Calculated properties

PBEsol on HSE06 geometries predicts that a lanthanum–fluorine defect pair (La_Hf–F_O) in HfO4Zr (Pc, No. 7) (polar orthorhombic phase, Hf and Zr in alternate (001) planes, charge -1, spin 1/2, on the O site with 1 Hf and 2 Zr at a mean 2.11 Å, about C1 symmetry, nucleus: La with 7 O at 2.21 to 2.82 Å and 1 F at 2.44 Å, part of the defect, 3.83 Å from the atom with the most spin) has a spin density integrated over the atom's Voronoi cell of 0.005 electrons.